DFT results

Compound & System & Functional & Result \\
\hline
In1 Pt5 & slab cut parallel to the (010) plane, thickness ≈ 12 Å, Cu substituted for the outermost Pt & DFT (PBEsol) & mean nearest-neighbour distance 2.646 angstrom; thickness d from the bottommost to the topmost atom 9.457 angstrom; minimum distance d$_{min}$ from a substitution site to any atom in the rest of the slab 2.552 angstrom \\
Al2 La2 Se1 & slab cut parallel to the (11$\bar{2}$0) plane, thickness: approx. 9 Å, indexing: ordered cell & DFT (PBEsol) & density of electronic states g(E) within roughly 0.2 eV on either side of the Fermi level 0.674 states/eV per atom \\